Calculations on Pt on Si's site in 4H-SiC (P63mc) (4H polytype, charge +1, spin 1/2, on the hexagonal site of Si, about Cs symmetry, nucleus: Pt with 4 C at 2.01 to 2.07 Å, part of the defect and with the most spin) with r2SCAN on HSE06 geometries yield a net spin within the atom's Voronoi cell of 0.296 electrons. Calculations on polar orthorhombic (Pca21) Hf0.5Zr0.5O2 with Ba on 6.25% of the cation sites and Nb on 12.5% of the cation sites (σ = 0, Hf13Zr13Nb4Ba2O64 SQS (one configuration), homogeneous P reversal through P4_2/nmc) with DFT (PBEsol) (remark: not checked against measurements) yield a barrier height for polarization switching of 35.1 meV per formula unit, an end-point energy difference of the switching path (final minus initial) at fixed dopant arrangement of -20.2 meV per formula unit and a c-axis spontaneous polarization, half the polarization change on switching of 53.3 μC cm⁻². With binary-encounter-Bethe (BEB) theory on G0W0 levels//ωB97X-D3(BJ), we obtain for gaseous Nb(SiMe3)Cl4 (name: tetrachloro(trimethylsilyl)niobium) (remark: not checked against measurements) a total cross section for ionization by electron impact at 70 eV of 31.9 Å², a total cross section for ionization by electron impact at 100 eV of 30.4 Å², a total cross section for ionization by electron impact at 200 eV of 23.4 Å², a total cross section for ionization by electron impact at 500 eV of 13.4 Å² and a total cross section for ionization by electron impact at 1000 eV of 8.02 Å². With HSE06 hybrid DFT, we obtain for a silicon vacancy close to the interface between an Al2O3 overlayer and 4H-SiC(0001) (5.9 Å into 4H-SiC from interface 1 (Si face, (0001), 4H-SiC/Al2O3), site bonded to 4 C) (remark: one site in one model; this method missed its lab check) an isotropic C-13 hyperfine coupling of the atom with the largest spin density, charge state -2 of 60.6 MHz. Calculations on interstitial Ru in C-type Dy2O3 with DD-RSH-CAM yield a shortest Ru–O bond length, q = 0 of 2.38 Å and a shortest Ru–O bond length, q = -2 of 1.99 Å. With r2SCAN on PBEsol geometries, we obtain for antisite disorder in CoAl (Pm-3m) (long-range order parameter 0.75, where 1 is ordered and 0 random, begun with parallel moments) (remark: from only two cells; this functional tends to overestimate metals' moments) an average magnitude of the atomic magnetic moments of 0.45 μB and a highest absolute value of the atom-resolved magnetic moments mi of 2.13 μB. With r2SCAN meta-GGA, we obtain for interstitial O near the SiO2/Si(111) interface (6.2 Å from interface 1 in a-SiO2, bonded to 2 Si for q = 0 and to 2 Si for q = -2) (remark: one site in one model; one charge is only metastable; includes a wider rearrangement of the stack; the defect moves or rebonds away from this site; not converged with the cell's size; its depth differs with its charge; the same calculation in HSE06 missed its lab check) a 0/-2 trap level above the silicon valence band edge of -0.05 eV. Calculations on the gas-phase dissociative electron attachment e⁻ + SiCl2(NHtBu) → SiCl(NHtBu) + Cl⁻ with CCSD(T)//ωB97X-D3(BJ) (remark: not checked against measurements) yield a thermochemical threshold Eth(0 K) of -0.90 eV.